Simulation summary

MACE-MPA-0 (machine-learned potential) run on GaBPSb (P3m1, No. 156), neutral antimony-site vacancy, relative to the pure elements, supercell of 36 atoms finished: E_f = 2.40 eV
HSE06 run on RaCoO₆At (P312, No. 149), neutral native astatine interstitial, relative to the pure elements, supercell of 27 atoms (remark: doubtful: it includes the strain energy of another functional's geometry) finished: E_f = 4.58 eV
PBEsol run on Nb₄Sn₃ (I4/mmm, No. 139), neutral tin on the niobium site (14-fold site), Nb-rich environment, 35 atoms per supercell finished: E_f = 2.10 eV
PET-OMAD-S (machine-learned potential) run on Sr₂Au₆Ge₃ (P31m, No. 157), neutral strontium-site vacancy, relative to the pure elements, supercell of 33 atoms finished: E_f = 3.38 eV
r²SCAN+rVV10 run on YScAs₂O₈ (I4̄m2, No. 119), neutral arsenic-site vacancy (site 1 of 2), relative to the pure elements, supercell of 36 atoms finished: E_f = 12.55 eV
PBEsol run on FeRh₂Al₃ (P4/mmm, No. 123), neutral rhodium-site vacancy, relative to the pure elements, supercell of 24 atoms finished: E_f = 2.38 eV
PBEsol run on Mg₂ZnO₃ (Cmmm, No. 65), neutral magnesium-site vacancy (site 3 of 3), relative to the pure elements, supercell of 48 atoms finished: E_f = 7.30 eV
r²SCAN+rVV10 run on Ga₄P₃As (R3m, No. 160), neutral phosphorus on the arsenic site (site 1 of 2), relative to the pure elements, supercell of 48 atoms finished: E_f = -0.21 eV
HSE06 run on Ba₂Au₃Sn₄Bi (P4̄m2, No. 115), neutral barium-site vacancy, relative to the pure elements, supercell of 30 atoms (remark: doubtful: it includes the strain energy of another functional's geometry) finished: E_f = 2.42 eV
r²SCAN run on Y₈As₄PSe₃ (R3̄m, No. 166), neutral selenium-site vacancy, relative to the pure elements, supercell of 32 atoms finished: E_f = 4.74 eV
optB86b-vdW run on IrGe₄ (C2/c, No. 15), neutral iridium-site vacancy, Ir-rich environment, 30 atoms per supercell (remark: doubtful: it includes the strain energy of another functional's geometry) finished: E_f = 2.84 eV
rev-vdW-DF2 run on GeSi₇ (Pmn2₁, No. 31), neutral germanium-site vacancy, Si-rich environment, 32 atoms per supercell (remark: doubtful: it includes the strain energy of another functional's geometry) finished: E_f = 2.87 eV
PET-OMAD-S (machine-learned potential) run on Sr6IrRh (Amm2), neutral Sr vacancy (site 4 of 4), 24-atom cell, from the pure elements finished: E_f = 1.43 eV
PET-MAD-S 1.6 (machine-learned potential) run on Ca₂PtAuN (P4/mmm, No. 123), neutral platinum on the gold site, relative to the pure elements, supercell of 30 atoms finished: E_f = -0.07 eV
TPSS run on Mg₄In₂N (I4₁/amd, No. 141), neutral indium-site vacancy, relative to the pure elements, supercell of 28 atoms (remark: doubtful: it includes the strain energy of another functional's geometry) finished: E_f = 1.32 eV
SevenNet-l3i5 (machine-learned potential) run on Nb₃Pd₂ (I4/mmm, No. 139), neutral palladium-site vacancy, Pd-rich environment, 25 atoms per supercell finished: E_f = 2.46 eV